Calculated properties

formula; functional; formation energy E_f relative to the atom in bulk crystalline Si [eV]; reaction energy ΔE for the diffusion step [eV]
P hop along Si3+–O–Si4+ bridge no. 2 (bridging angle 125°) in Si(001)–SiO₂ interface model B at strain ε = -1.2%; HSE06 (VASP, on relaxed structures, arrangements: 3); 3.97; 0.681